tetragonal Ti3Cu2Ga (101) (No. 123), t_film = 10.8 Å / vdW-DF3-opt1 / work function: 4.21 eV
CaMnRuSi2 (I-4m2), (100) surface, 7.9 Å film / DFT-HSE06 / work function: 3.94 eV
tetragonal BaPdP (100) (No. 109), t_film = 6.6 Å / WC / work function: 2.55 eV
orthorhombic La2AlSi (010) (No. 38), t_film = 9.0 Å / DFT-HSE06 / work function: 3.05 eV
trigonal EuCd2Sb2 (10-11) (No. 164), t_film = 10.7 Å / PBEsol+SOC / work function: 3.49 eV
tetragonal W2Co (101) (No. 140), t_film = 7.4 Å / DFT-PBEsol (remark: doubtful: the cells may differ in a second way, such as a distortion that only some of them made, so their differences needn't come from the stated change) / work function: 4.85 eV
rhombohedral LaIrNi2 (11-20) (No. 160), t_film = 6.3 Å / DFT-HSE06 / work function: 3.46 eV
Sr3Ca4, (101) film, about 9 Å thick ({710} on the underlying cubic axes), with La for the outermost Ca / DFT-r2SCAN / work function: 2.64 eV
NbRh8 (I4/mmm), (001) surface, 7.6 Å film / r2SCAN+rVV10 / work function: 4.91 eV
TiPd, slab model of the (100) surface, ~11 Å thick, outermost Pd replaced by Au / optB88-vdW / work function: 4.88 eV
orthorhombic Fe2CoNi3 (010) (No. 65), t_film = 5.2 Å / r2SCAN+rVV10 / work function: 4.75 eV
rhombohedral Fe4Co3 (10-11) (No. 166), t_film = 10.1 Å / BEEF-vdW / work function: 4.30 eV
tetragonal BaMg2AgZn (100) (No. 107), t_film = 9.1 Å / DFT-r2SCAN / work function: 3.10 eV
Ga4Te2SeS, neutral Ga monovacancy (site 6 of 8) in a sheet, supercell size: 32 atoms / r2SCAN+D3(BJ) (remark: doubtful) / work function: 5.30 eV
Au3Sn2Sb2 (C2/m), (110) surface, 8.1 Å film / DFT-PBEsol / work function: 4.41 eV
δ-Cr (001), t_film = 6.2 Å / vdW-DF3-opt2 / work function: 4.99 eV; vs observed: Cr (Im-3m): work function = 4.5 eV (approximate)